Calculated properties

We ran r²SCAN on a substitutional chromium impurity at the aluminum site in ordered Ga$_{0.875}$Al$_{0.125}$As in F-43m (alloy with an ordered atomic arrangement) and found that its distance from the Cr atom to its nearest neighbour, As (charge +1) is 2.41 Å, its displacement of the Cr atom from the lattice site (charge +1) is 0.03 Å, its distance from the Cr atom to its nearest neighbour, As (charge 0) is 2.45 Å, its displacement of the Cr atom from the lattice site (charge 0) is 0.03 Å, its distance from the Cr atom to its nearest neighbour, As (charge -1) is 2.46 Å and its displacement of the Cr atom from the lattice site (charge -1) is 0.01 Å.